Calculated properties

Hf(OtBu)4 adsorbed on Ru(0001), with a full layer of H in fcc hollows (0.63 intact molecules per nm²) was studied in r²SCAN+rVV10, where its closest-contact distance between adsorbate H and surface Ru atoms not bonded to each other equals 3.21 angstrom.